Calculated properties

Task: estimate the DFT-LDA result for CuMo (space group P-6m2).
Answer: enthalpy of formation 0.35 eV per atom

Q: What does PBE+U give for CoCr4Li5O10 (space group R-3m)?
A: The enthalpy of formation is -2.27 eV per atom.

Q: What does DFT (PBEsol) give for CGe3Si4 (space group Pm)?
A: The enthalpy of formation is 0.29 eV per atom.

Q: What does SCAN give for ordered Na0.5Li0.5Si (space group Imm2) (remark: doubtful: it includes the strain energy of another functional's geometry)?
A: The enthalpy of formation is 0.28 eV per atom.

Task: estimate the DFT (PBEsol) result for niobium diarsenide (space group C2/m) (initial symmetry C2/m) (remark: doubtful: it includes the strain energy of another functional's geometry).
Answer: enthalpy of formation -0.54 eV per atom

Q: What does PBEsol+D3(BJ) give for a sheet of Be2SnSe6O (remark: doubtful: it includes the strain energy of another functional's geometry)?
A: The enthalpy of formation is -0.12 eV per atom.

Task: estimate the SevenNet-0 (machine-learned potential) result for ordered Si0.5Sn0.5 (space group Fm-3m).
Answer: enthalpy of formation 0.32 eV per atom

Task: estimate the PET-OMat-S (machine-learned potential) result for Al3Ga2P3As2 (space group R3m).
Answer: enthalpy of formation -0.49 eV per atom

Task: estimate the PBE+D3(BJ) result for VPtS2Se2 (space group C2/m).
Answer: enthalpy of formation -0.52 eV per atom

Task: estimate the MACE-MPA-0 (machine-learned potential) result for AlGaO3 (space group R-3).
Answer: enthalpy of formation -2.57 eV per atom

Q: What does r²SCAN+D3(BJ) give for SnPtS2Se2 (space group Pm)?
A: The enthalpy of formation is -0.51 eV per atom.

Task: estimate the DFT (PBEsol) result for Ir2O8TaV (space group Cmm2).
Answer: enthalpy of formation -1.82 eV per atom